Calculated properties

H_i in Aurivillius-phase SrBi2Ta2O9 in Cmc2_1 (with the pure elements as reservoirs) was studied in rev-vdW-DF2 with HSE06 band edges (remark: a lower state may be missing; not checked against measurements), where its midgap formation energy equals -0.84 eV and its energetically most favorable charge state, Fermi level halfway between VBM and CBM equals 1 e.
Within HSE06, Ag_In in bixbyite In2O3 in Ia-3 (on the 24d site with 6 O neighbours at a mean 2.19 Å, with the pure elements as reservoirs) (remark: not checked against measurements) is found to have a midgap formation energy of 5.29 eV, an energetically most favorable charge state, Fermi level halfway between VBM and CBM of 0.00 e, a formation energy in the +2 charge state with the Fermi level at the valence band maximum of 4.42 eV, a formation energy in the +1 charge state with the Fermi level at the valence band maximum of 4.56 eV, a formation energy in the 0 charge state with the Fermi level at the valence band maximum of 5.29 eV and a formation energy in the -1 charge state with the Fermi level at the valence band maximum of 7.21 eV.
Ru_Ga in CuAu-ordered GaAlAs2 (an ordered alloy, with the pure elements as reservoirs) was studied in r2SCAN with HSE06 band edges (remark: not checked against measurements), where its midgap formation energy equals 2.53 eV and its energetically most favorable charge state, Fermi level halfway between VBM and CBM equals 0.00 e.
Within rev-vdW-DF2 with HSE06 band edges, Ag_Si in 4H-SiC in P6_3mc (on the 2b site with 4 C neighbours at a mean 1.89 Å, with the pure elements as reservoirs) (remark: not converged with the cell's size; not checked against measurements) is found to have a midgap formation energy of 6.62 eV and an energetically most favorable charge state, Fermi level halfway between VBM and CBM of -1 e.
Within r2SCAN with HSE06 band edges, H_O in corundum-type Ga2O3 (with the pure elements as reservoirs) (remark: not checked against measurements) is found to have a midgap formation energy of 3.16 eV and an energetically most favorable charge state, Fermi level halfway between VBM and CBM of 1 e.
Within r2SCAN with HSE06 band edges, Au on Al's site in wurtzite AlN in P63mc (with the pure elements as reservoirs) (remark: not checked against measurements) is found to have a midgap formation energy of 8.04 eV and an energetically most favorable charge state, Fermi level halfway between VBM and CBM of -1 e.
Within rev-vdW-DF2 with HSE06 band edges, Cd_Ge in GeSi3 in P-4m2 (an ordered alloy, with the pure elements as reservoirs) (remark: not checked against measurements) is found to have a midgap formation energy of 2.39 eV and an energetically most favorable charge state, Fermi level halfway between VBM and CBM of -1 e.
Within rev-vdW-DF2 with HSE06 band edges, Se_O in quartz (SiO2) in P3_221 (with the pure elements as reservoirs) (remark: not converged with the cell's size; not checked against measurements) is found to have a midgap formation energy of 4.93 eV and an energetically most favorable charge state, Fermi level halfway between VBM and CBM of 0.00 e.
Within rev-vdW-DF2 with HSE06 band edges, Ba on Si's site in diamond cubic Si in Fd-3m (with the pure elements as reservoirs) (remark: not converged with the cell's size; not checked against measurements) is found to have a midgap formation energy of 3.09 eV and an energetically most favorable charge state, Fermi level halfway between VBM and CBM of 0.00 e.
Ni_W in 2H-WS2 in P6_3/mmc (with the pure elements as reservoirs) was studied in r2SCAN+rVV10 with HSE06 band edges (remark: a lower state may be missing; not checked against measurements), where its midgap formation energy equals 4.35 eV and its energetically most favorable charge state, Fermi level halfway between VBM and CBM equals -1 e.
N_i in zinc-blende CdS in F-43m (with the pure elements as reservoirs) was studied in HSE06 (remark: a lower state may be missing; not checked against measurements), where its midgap formation energy equals 3.46 eV, its energetically most favorable charge state, Fermi level halfway between VBM and CBM equals 1 e, its formation energy in the +1 charge state with the Fermi level at the valence band maximum equals 2.41 eV and its formation energy in the 0 charge state with the Fermi level at the valence band maximum equals 3.83 eV.
W_i in rhombohedral Sb2Te3 (with the pure elements as reservoirs) was studied in rev-vdW-DF2 with HSE06 band edges (remark: an unsure finite-size correction; a lower state may be missing; not checked against measurements), where its midgap formation energy equals 3.07 eV and its energetically most favorable charge state, Fermi level halfway between VBM and CBM equals 2 e.
Co_i in tetragonal PbTiO3 (with the pure elements as reservoirs) was studied in rev-vdW-DF2 with HSE06 band edges (remark: a lower state may be missing; not checked against measurements), where its midgap formation energy equals 1.16 eV and its energetically most favorable charge state, Fermi level halfway between VBM and CBM equals 1 e.
Y_Si in zinc-blende GeSi in F-43m (with the pure elements as reservoirs) was studied in rev-vdW-DF2 with HSE06 band edges (remark: not converged with the cell's size; not checked against measurements), where its midgap formation energy equals 1.35 eV and its energetically most favorable charge state, Fermi level halfway between VBM and CBM equals -1 e.
Within HSE06, Al_i in zinc-blende InSb (with the pure elements as reservoirs) (remark: an unsure finite-size correction; a lower state may be missing; not checked against measurements) is found to have a midgap formation energy of 1.55 eV, an energetically most favorable charge state, Fermi level halfway between VBM and CBM of 1 e and a formation energy in the +1 charge state with the Fermi level at the valence band maximum of 1.37 eV.
Cl_C in diamond (C) (with the pure elements as reservoirs) was studied in rev-vdW-DF2 with HSE06 band edges (remark: not checked against measurements), where its midgap formation energy equals 14.58 eV and its energetically most favorable charge state, Fermi level halfway between VBM and CBM equals 0.00 e.
Within r2SCAN with HSE06 band edges, interstitial Na in HfZrO4 in Cmmm (with the pure elements as reservoirs) (remark: a lower state may be missing; not checked against measurements) is found to have a midgap formation energy of 0.20 eV and an energetically most favorable charge state, Fermi level halfway between VBM and CBM of 1 e.
Within rev-vdW-DF2 with HSE06 band edges, Fe_Mg in B1 MgO (with the pure elements as reservoirs) (remark: not checked against measurements) is found to have a midgap formation energy of 4.24 eV and an energetically most favorable charge state, Fermi level halfway between VBM and CBM of 0.00 e.
Within HSE06, vanadium substituting for germanium in alpha-GeTe (with the pure elements as reservoirs) (remark: a hybrid suits this metal reservoir poorly; not checked against measurements) is found to have a midgap formation energy of -1.57 eV, an energetically most favorable charge state, Fermi level halfway between VBM and CBM of 0.00 e and a formation energy in the 0 charge state with the Fermi level at the valence band maximum of -1.57 eV.
Within rev-vdW-DF2 with HSE06 band edges, Bi on In's site in InAl7N8 in Cm (an ordered alloy, with the pure elements as reservoirs) (remark: not checked against measurements) is found to have a midgap formation energy of 3.38 eV and an energetically most favorable charge state, Fermi level halfway between VBM and CBM of 1 e.
Within HSE06, Si_Al in alpha-Al2O3 in R-3c (with the pure elements as reservoirs) (remark: not checked against measurements) is found to have a midgap formation energy of 2.02 eV, an energetically most favorable charge state, Fermi level halfway between VBM and CBM of 1 e, a formation energy in the +1 charge state with the Fermi level at the valence band maximum of -2.04 eV and a formation energy in the -1 charge state with the Fermi level at the valence band maximum of 12.39 eV.
Mo_In in hexagonal InN (with the pure elements as reservoirs) was studied in r2SCAN with HSE06 band edges (remark: an unsure finite-size correction; not checked against measurements), where its midgap formation energy equals -3.06 eV and its energetically most favorable charge state, Fermi level halfway between VBM and CBM equals 3 e.
Within r2SCAN with HSE06 band edges, N_O in o-HfO2 in Pca2_1 (on the 4a site with 3 Hf + 1 O neighbours at a mean 2.21 Å, with the pure elements as reservoirs) (remark: not checked against measurements) is found to have a midgap formation energy of 4.57 eV and an energetically most favorable charge state, Fermi level halfway between VBM and CBM of -1 e.
B_i in anosovite-type Ta3N5 (with the pure elements as reservoirs) was studied in rev-vdW-DF2 with HSE06 band edges (remark: a lower state may be missing; not checked against measurements), where its midgap formation energy equals -1.47 eV and its energetically most favorable charge state, Fermi level halfway between VBM and CBM equals 3 e.
Mg_i in zinc-blende AlSb (with the pure elements as reservoirs) was studied in rev-vdW-DF2 with HSE06 band edges (remark: a lower state may be missing; the guest may have taken a host atom's site; not checked against measurements), where its midgap formation energy equals 1.36 eV and its energetically most favorable charge state, Fermi level halfway between VBM and CBM equals 0.00 e.
Within HSE06, F_i in hafnon (HfSiO4) (with the pure elements as reservoirs) (remark: a lower state may be missing; not checked against measurements) is found to have a midgap formation energy of -0.03 eV, an energetically most favorable charge state, Fermi level halfway between VBM and CBM of -1 e, a formation energy in the +2 charge state with the Fermi level at the valence band maximum of -1.61 eV, a formation energy in the +1 charge state with the Fermi level at the valence band maximum of -0.80 eV and a formation energy in the -1 charge state with the Fermi level at the valence band maximum of 3.58 eV.
Interstitial Ni in zinc-blende ZnSe in F-43m (with the pure elements as reservoirs) was studied in r2SCAN with HSE06 band edges (remark: a lower state may be missing; not checked against measurements), where its midgap formation energy equals 1.94 eV and its energetically most favorable charge state, Fermi level halfway between VBM and CBM equals 1 e.
F_i in bromellite (BeO) (with the pure elements as reservoirs) was studied in rev-vdW-DF2 with HSE06 band edges (remark: a lower state may be missing; not checked against measurements), where its midgap formation energy equals 2.15 eV and its energetically most favorable charge state, Fermi level halfway between VBM and CBM equals -1 e.
Mo_In in In3AlAs4 in P-43m (an ordered alloy, with the pure elements as reservoirs) was studied in HSE06 (remark: a hybrid suits this metal reservoir poorly; not checked against measurements), where its midgap formation energy equals 2.10 eV, its energetically most favorable charge state, Fermi level halfway between VBM and CBM equals 1 e, its formation energy in the +1 charge state with the Fermi level at the valence band maximum equals 1.58 eV and its formation energy in the 0 charge state with the Fermi level at the valence band maximum equals 2.41 eV.
Re_Si in β-Si3N4 in P6_3/m (with the pure elements as reservoirs) was studied in r2SCAN with HSE06 band edges (remark: not checked against measurements), where its midgap formation energy equals 6.25 eV and its energetically most favorable charge state, Fermi level halfway between VBM and CBM equals 0.00 e.
Sn_As in monoclinic As2Se3 in P2_1/c (on the 4e site with 3 Se neighbours at a mean 2.42 Å, with the pure elements as reservoirs) was studied in rev-vdW-DF2 with HSE06 band edges (remark: not checked against measurements), where its midgap formation energy equals -0.09 eV and its energetically most favorable charge state, Fermi level halfway between VBM and CBM equals -1 e.
As_Ta in LiNbO3-type LiTaO3 (with the pure elements as reservoirs) was studied in r2SCAN with HSE06 band edges (remark: not checked against measurements), where its midgap formation energy equals 7.05 eV and its energetically most favorable charge state, Fermi level halfway between VBM and CBM equals 0.00 e.